Calculated properties

the aqueous cleavage of the Si-Si bond of SiF3-Si(SiH3)2GeH3 (a cluster model of SiGe) by OH⁻, 3 further explicit waters, etchant at 1 mol/L, associative path by PBE0-D3(BJ)/SMD//B3LYP-D4 (remark: this method missed its lab check) -> Gibbs energy of the first intermediate relative to the separated reactants (adduct, 25 °C) -63.4 kJ/mol, Gibbs energy of the second transition state relative to the separated reactants (Si-O forms, 25 °C) -20.8 kJ/mol, Gibbs energy of the second intermediate relative to the separated reactants (adduct, 25 °C) -28.8 kJ/mol, Gibbs energy of the third transition state relative to the separated reactants (Si-Si breaks, 25 °C) -8.4 kJ/mol, Gibbs energy of the third intermediate relative to the separated reactants (with the bond broken and a new group on the center, 25 °C) -41.8 kJ/mol, Gibbs energy of the fourth transition state relative to the separated reactants (H transfer, 25 °C) -34.2 kJ/mol
the aqueous cleavage of the Ge-Cl bond of Ge(OH)3-Cl by H3PO4, 3 further explicit waters, etchant at 1 mol/L, associative path by ωB97M-V/SMD//B3LYP-D4 (remark: this method missed its lab check) -> Gibbs energy of the first intermediate relative to the separated reactants (adduct, 25 °C) 2.8 kJ/mol
the aqueous cleavage of the Si-O bond of SiF3-OSiH3 (a cluster model of SiO2) by HF with H3PO4, 3 further explicit waters, etchant at 1 mol/L, its parts already together, associative path by ωB97M-V/C-PCM//B3LYP-D4 (remark: this method missed its lab check) -> Gibbs energy of the first intermediate relative to the separated reactants (adduct, 25 °C) 7.5 kJ/mol
the aqueous cleavage of the Ge-O bond of Ge(OH)-OGeOH (a cluster model of GeO) by HCl, 3 further explicit waters, etchant at 1 mol/L, its parts already together, associative path by LC-ωPBE-D3(BJ)/SMD//B3LYP-D4 (remark: this method missed its lab check) -> Gibbs energy of the first intermediate relative to the separated reactants (adduct, 25 °C) -27.9 kJ/mol, Gibbs energy of the second transition state relative to the separated reactants (H transfer, 25 °C) -10.6 kJ/mol, Gibbs energy of the second intermediate relative to the separated reactants (adduct, 25 °C) -16.9 kJ/mol, Gibbs energy of the third transition state relative to the separated reactants (H transfer, 25 °C) -10.7 kJ/mol, Gibbs energy of the third intermediate relative to the separated reactants (adduct, 25 °C) -23.4 kJ/mol, Gibbs energy of the fourth transition state relative to the separated reactants (Ge-Cl forms and Ge-O breaks, 25 °C) -2.3 kJ/mol